According to r2SCAN+rVV10, ScLaBiFeO₆ (R3, no. 146) (+1.5% uniaxial strain along [0001]) (remark: not the ground state) has a net magnetization of 0.50 μ_B/atom.
According to PBE, yttrium orthochromite (YCrO₃) (Pnma, no. 62) (-1% biaxial strain in the (001) plane) (remark: not the ground state) has a net magnetization of 0.60 μ_B/atom.
According to PBEsol, CoAgAl₂ (P4/mmm, no. 123) (spins alternating (100) planes) has a net magnetization of 0.00 μ_B/atom.
According to PBEsol, Mn₂AlC₂ (Cmmm, no. 65) has a net magnetization of 0.14 μ_B/atom.